First-principles data

Task: estimate the r²SCAN+rVV10 result for the band of the Mo-O stretch of O bonded to Mo (one mode per cell) at the reacting site after the step O-MoOCl3* + H2S → O-MoOCl2(SH)* + HCl (earlier: MoOCl4 binds at O-H and loses Cl as HCl) on OH-terminated α-cristobalite SiO2(101) with 4.9 single Si-OH groups per nm² (computational cell 1.6 nm² in area) (remark: the product may have lower forms).
Answer: bond length averaged over the stretching bonds 1.658 Å and longitudinal Cartesian force constant between the bonded atoms 54.1 eV/Å²